Calculated properties

Task: estimate the Boltzmann equation in PET-OMat, on a structure that the potential relaxed and DFT didn't result for wolframite-type MnMoO₄ [#13] (temperature: 300, grain: 20) (remark: without scattering by spins).
Answer: mean lattice thermal conductivity at 300 K by the Boltzmann equation in a learned potential 4.01 W/(m K), lattice thermal conductivity in its best direction at 300 K by the Boltzmann equation in a learned potential 6.02 W/(m K), lattice thermal conductivity in its worst direction at 300 K by the Boltzmann equation in a learned potential 2.43 W/(m K), ratio of the best direction's lattice thermal conductivity to the worst's at 300 K by the Boltzmann equation in a learned potential 2.48, mean lattice thermal conductivity with one isotope of each element at 300 K by the Boltzmann equation in a learned potential 4.03 W/(m K) and lattice thermal conductivity along a at 300 K by the Boltzmann equation in a learned potential 3.60 W/(m K)

Task: estimate the DD-r²SCANH with spin-orbit coupling result for PbTi₂O₆ [#60].
Answer: calculated band gap 3.66 eV

Q: What does Slack's formula on r²SCAN's elastic constants give for β-PtO₂?
A: The lattice thermal conductivity at 300 K by Slack's formula is 11.5 W/(m K).

Q: What does r²SCAN+U give for BaCuV₂O₇ [#62]?
A: The highest vibration at Γ, without the longitudinal shift is 1071 cm⁻¹, the share of the strongest infrared line in the strength of all is 33 %, the strength of the strongest infrared line is 2838 km/mol per formula unit and the strength per volume of all the infrared lines is 54.70 km/mol per Å³.

Q: What does r²SCAN give for the (111) surface of CsTbTe4 [P4/nbm]?
A: The surface energy is 0.33 J/m2.

Task: estimate the r²SCAN+rVV10 result for BaY₂Se₄ [#62].
Answer: formation energy -2.32 eV/atom

Q: What does r²SCAN give for PdIn₂ [#225]?
A: The magnetic moment is 0.00 μB/atom.

Q: What does r²SCAN+rVV10 give for LaZn₂PN₄ [#121]?
A: The bulk modulus is 171 GPa.

Task: estimate the r²SCAN result for TiGeSb [P4/nmm].
Answer: density 7.12 g/cm³, energy above competing phases 0 meV/atom, cohesive energy 4.13 eV/atom and states at Fermi level 0.41 per eV per atom

Q: What does r²SCAN give for KEr₄Ge₄ (110) [#62]?
A: The work function is 2.58 eV.

Q: What does HSE06 give for Sr2Sn [Pnma]?
A: The calculated band gap is 0.59 eV.

Task: estimate the r²SCAN result for SrNiAl₄ [#63].
Answer: magnetic moment 0.00 μB/atom

Task: estimate the HSE06 result for LaGaTe₂ [#63].
Answer: calculated band gap 0.00 eV

Task: estimate the r²SCAN+rVV10 result for Fe₅Sn [#65].
Answer: magnetic moment 2.21 μB/atom

Q: What does r²SCAN give for Zr₂AlN MAX phase?
A: The density is 5.66 g/cm³, the energy above competing phases is 58 meV/atom, the cohesive energy is 6.14 eV/atom and the states at Fermi level is 0.37 per eV per atom.

Task: estimate the r²SCAN, for the best-conducting or the mean polarisation result for MnCuAl2 [I4/mmm] (remark: above a zero of ε1 at 0.70 eV that is too damped to count).
Answer: energy of the lowest plasmon for the best-conducting or the mean polarisation 17.40 eV